Simulation summary

ilmenite-type magnesium metastannate in R-3, #148 by r²SCAN => bulk modulus 160 GPa
Hg2Nb2O7 in Fd-3m by r²SCAN => density 8.06 g/cm³, energy above competing phases -11 meV/atom, cohesive energy 5.06 eV/atom
Zr4Mo3Re3Tc2 in P4/mmm by r²SCAN => energy of formation -0.2 eV/atom
Ag2MgGeTe4 in Pmn21 by r²SCAN => volume 32 Å³/atom
monoclinic BiPb3In(010) slab in Cm, #8 by r²SCAN+rVV10 => work function 4.0 eV
Ba(IO3)2·H2O in C2/c by r²SCAN+rVV10 => net moment 0.0 μB/atom
PtCu3Be4 in I4/mmm, (114) surface by r²SCAN => surface energy 1.8 J/m2
orthorhombic ordered Sc0.5Al0.5N in Pna21, #33 by HSEsol => energy of formation -1.7 eV/atom
Sr4As2O in I4/mmm by r²SCANh, of the electrons alone, at long wavelengths => birefringence 0.077, refractive index 2.528
GeSiAs2 in Cm by a fit to the RPA's screening (on r²SCAN's bands) => inverse range of the screening 0.89 Å⁻¹
In6Te11Se4 in Cm by r²SCAN+rVV10 with the gap of HSE06, with independent particles => highest principal refractive index at 1550 nm 3.75
trigonal N2H8BiTeF3 in P3m1, #156 by optB86b-vdW => energy of formation -0.9 eV/atom
tetragonal FeMn10Ge9N20 in I-4, #82 by r²SCAN => size of the spin polarisation at Fermi level 100 %, lead of parallel spins over the best other order -344 meV per magnetic atom
SrHgZn4 in P-6m2, (11-21) surface by r²SCAN => surface energy 0.8 J/m2
monoclinic RuFeCs4O6 in P2/c, #13 by r²SCAN+U (remark: the magnetic order is undecided) => net moment 0.0 μB/atom
orthorhombic VNbO5 in Pnma, #62 by r²SCAN+U => shear modulus 28 GPa, Young's modulus 69 GPa
tetragonal Mn3Cr2As3 in I4/mmm, #139 by r²SCAN => calculated band gap 0.0 eV
trigonal ZnCuLuAsP in P3m1, #156 by r²SCAN => net moment 0.0 μB/atom
triclinic Be5Mg7Si6O24 in P1, #1 by r²SCAN => volume 11 Å³/atom
CaBi4Nb2O11Te in Pmc21 by r²SCANh => calculated least direct gap 2.08 eV, density 7.88 g/cm³, energy above competing phases -12 meV/atom
monoclinic barium bismuthate(001) slab in C2/m, #12 by r²SCAN => work function 3.0 eV
TlYTe2 in R-3m, temperature: 300 by r²SCAN => lattice thermal conductivity along c at 300 K by the Boltzmann equation in r2SCAN 0.90 W/(m K)
Gd2Sn2O7 in Fd-3m by HSE06, on the structure from r²SCAN => electronic permittivity in HSE06 3.94
rhombohedral CdPb6Te7 in R-3, #148 by r²SCAN+rVV10 => net moment 0.0 μB/atom
hexagonal PbNiTh in P63mc, #186 by r²SCAN => energy of formation -0.5 eV/atom
BaPbSe2 in I41/amd, carriers: both by HSE06 with spin-orbit coupling where it matters, averaged at 300 K => mean hole mass in HSE06 0.45 mₑ
NaCl-type dysprosium bismuthide by r²SCAN (remark: 4f moments left out) => net moment 0.0 μB/atom
hexagonal Sc2GeN in P63/mmc, #194 by r²SCAN, from the Fermi surface => mean plasma frequency 4.04 eV
trigonal CoCs2TeO6 in P-3m1, #164 by r²SCAN+U (remark: the magnetic order is undecided) => largest atomic moment 1.08 μB, magnetisation 0.06 T, lead of parallel spins over the best other order 0.0 meV per magnetic atom
NaCuAl2Te4 in Pmn21 by r²SCAN+rVV10 => shear modulus 13 GPa, Young's modulus 35 GPa
tetragonal Ta13Zn14S15(001) slab in P-4m2, #115 by r²SCAN => surface energy 0.5 J/m2
Y4Se3S in R-3m by linear response in r²SCAN => electron-phonon coupling λ 0.55